Calculated properties

## tetragonal GeO₂, Zn(Ge), charge 0, spin 1, about Cs symmetry
r2SCAN on HSE06 geometries results
spin population summed over all Ge atoms: -0.06 electrons
spin population summed over all O atoms: 1.90 electrons
spin population summed over all Zn atoms: 0.17 electrons